First-principles data

DFT (r2SCAN) gives an extra He atom in amorphous MoN (in one cell, at the highest saddle of the easiest endless path, with nearby atoms Mo 1.83, N 1.84, N 1.96, N 1.99, Mo 2.27 Å away) (remark: a learned potential made the glass) an imaginary vibrational frequency of He in the fixed host, lowest of three modes of 477 cm-1, a second-highest of the three vibrational frequencies of He in the frozen host of 840 cm-1 and a He vibrational frequency (frozen host, highest of three modes) of 1103 cm-1.